Computed values

| formula | space group | case | theory | calculated width of the largest electronic gap close to EF [eV] | calculated energy gap between occupied and unoccupied states [eV] |
|---|---|---|---|---|---|
| orthorhombic Al₄As₃Sb | Amm2 | neutral vacant aluminum site (Va_{Al}) (site 2 of 5), 48-atom simulation cell | r²SCAN | 0.671 | 0.000 |